Calculated properties

Within r²SCAN+rVV10, a free-standing (001) film of 12 cation layers cut from polar orthorhombic (Pca21) Hf0.5Zr0.5O2 (polar axis c, Hf and Zr in alternate planes, with 1 × (F⁻ added on the positive face and O replaced by F on the negative face) per 26 Å² cell) (remark: not checked against measurements) is found to have an average bond length of 2-fold coordinated F at the negative polar surface of 2.14 Å, an avg. F Bader charge (bound to 2 cations, negative polar face) of -0.77 e, an average bond length of 2-fold coordinated O at the negative polar surface of 1.98 Å, an avg. O Bader charge (bound to 2 cations, negative polar face) of -1.20 e, an average bond length of 3-fold coordinated O at the negative polar surface of 2.17 Å and an avg. O Bader charge (bound to 3 cations, negative polar face) of -1.35 e.